Calculated properties

rev-vdW-DF2 predicts that the reaction HfCp(NH)* + H* → Hf(NH)* + CpH* on Hf/N-terminated HfN(100) (remark: the saddle is only one stage's, and another may be higher; DFT didn't follow the whole path) has a transition-state Hf–C bond length for the bond being broken of 3.63 Å, a C-H bond length in the transition state (forming bond) of 1.12 Å, a transition-state imaginary-mode wavenumber with immobile slab atoms, sign dropped of 96 cm-1, a net charge on the adsorbate at the saddle point (Bader partitioning) of -1.30 e and a zero-point energy correction to the forward activation energy of 0.04 eV.